crystal & space group & theory & net magnetic moment μ [μB per atom] \\
\hline
Na$_{3}$PdO$_{4}$ & P2/c & DFT-r2SCAN & 0.1 \\
BiSc2RuO8 & Cmmm & DFT-r2SCAN & 0.0 \\